Computed values

Crystal  Symmetry  System  Method  Remark  Result
TaP<sub>4</sub>(101)  P4/mmm  8.1-Å-thick slab  r2SCAN  -  density of states N(E) averaged over approximately E<sub>F</sub> ± 0.2 eV 0.516 states/eV per atom
HfW<sub>2</sub>TiO<sub>8</sub>  Cmmm  N<sub>O</sub> (next to 1 Hf and 2 W), 1/16 substitution  r2SCAN  -  unit-cell edge length a 6.675 Å; b-axis lattice constant 6.896 Å; unit-cell parameter c 5.924 Å; mean dopant-site bond length (CN = 3) 2.049 Å; change in average atomic volume 0.070 %
Cu<sub>3</sub>Al<sub>4</sub>  C2/m  B<sub>Al</sub> (next to 5 Al and 7 Cu), 1/20 substitution  r2SCAN  doubtful: it includes the strain energy of another functional's geometry  substitution energy 1.8 eV
Ge<sub>3</sub>Si<sub>3</sub>N<sub>8</sub>  Pm  V<sub>Si</sub><sup>0</sup> (site 1 of 3), vs. pure elements, 28 atoms/cell  PBEsol  doubtful: it includes the strain energy of another functional's geometry  formation energy 11.7 eV